DFT results

Within DFT-HSE06, the Ge/Si(111) heterojunction with Mg on an interfacial Ge or Si site (1.95×10¹⁴ atoms/cm²) is found to have an energy relative to the main interface site (in place of Si, in the interior of Si) of 0.96 eV, an energy relative to the main interface site (in place of Ge, in the second atomic layer of Ge) of 0.00 eV and an energy relative to the main interface site (in place of Ge, in the interior of Ge) of -0.07 eV.
Within r2SCAN+rVV10 with HSE06 band edges, P21/c LaTaO4(100) on R-3m RbNdO2(10-14) (remark: 4f levels left out) is found to have a valence offset (film less substrate) of -1.08 eV and a conduction offset (film less substrate) of -0.87 eV.
Within r2SCAN+rVV10, C15 LuIr2(110) grown on orthorhombic CaTiO3(100) (remark: this method failed a lab check: work of separation) is found to have a work of separation of 2.78 J/m².
Within r2SCAN+rVV10, tetragonal HfO2(001) grown on cubic ZnSe(100) is found to have a work of separation of 0.45 J/m², a shortest distance across of 2.04 Å and an interface dipole of -0.44 eV.
Within HSE06 + spin-orbit coupling, the interface of AlGaAs (Al content 12.5%) with GeSn (Sn content 6.25%), (110) orientation, at the in-plane lattice constant of Al0.125Ga0.875As (remark: this method failed a lab check: barrier for electrons) is found to have an electron barrier from the first layer into the second of -0.132 eV.
Within DFT-r2SCAN, Ge(111)/PdGe(001) heterointerface with As atoms occupying Ge sites (1.2×10¹⁴ atoms/cm²) (remark: the Fermi level reaches a band edge; an idealized interface; this method failed its lab check) is found to have an electron barrier of 0.32 eV and a hole barrier of 0.03 eV.
In on top of Ga2AsSb(110) was studied in r2SCAN with HSE06 band edges (remark: this method failed a lab check: a barrier's change between two contacts on one III–V crystal; this method failed a lab check: a barrier's change between two nitrides or other such compounds on Si or Ge), where its electron barrier equals 0.33 eV and its hole barrier equals 0.08 eV.
Within r2SCAN+rVV10, TiAl(101) bonded to CaF2(111) (fluorite structure) is found to have a spacing of 1.99 Å.